Within rev-vdW-DF2, the reaction Ir(CH2CHCH2)(CO)3* → Ir(CH2CHCH2)(CO)2* + CO* on Ir(211) precovered with 7.7 CO per nm² (1.82 nm² cell) is found to have an Ir-C bond length in the transition state (breaking bond) of 2.61 Å, a rigid-slab imaginary frequency at the first-order saddle point, given as a positive number of 49 cm⁻¹, a net Bader charge on the adsorbate in the activated complex of -0.13 e and a ZPE difference between transition state and initial state of -0.01 eV.